DFT results

Compound & Case & Method & Remark & Energy difference from the polar Pca2_1 phase, E − E(Pca2_1) [meV per formula unit] \\
\hline
P21/c HfO2 co-doped with 12.5% Al and 6.25% Ti on the cation sublattice, charge-compensated by vacancies on 3.12% of O sites & stress-free, Hf26Al4Ti2O62 SQS supercell, one configuration & r2SCAN+rVV10 & not checked against measurements; the polar phase is strongly distorted & -60.2 \\
Hf0.5Zr0.5O2 with the monoclinic P21/c structure and dual cation substitution by Y (3.12%) and Ta (3.12%) & stress-free, Hf15Zr15YTaO64 SQS supercell, one configuration & HSE06 on r2SCAN+rVV10 geometries & not checked against measurements & -61.6 \\